DFT results

At the PBE level, Pt$_{2}$Si$_{3}$ (#194) (under biaxial strain of +1.6% in the (0001) plane) shows an out-of-plane strain normal to (0001) of -0.852 %.
According to PBEsol, SrTi$_{2}$SnO$_{6}$ (#225) has an arithmetic mean of the Voigt and Reuss shear moduli of 104.1 GPa, a Young's modulus (Voigt–Reuss–Hill average) of 263.5 GPa, a C11 of 331.8 GPa, a C12 of 116.0 GPa and a C44 of 101.6 GPa.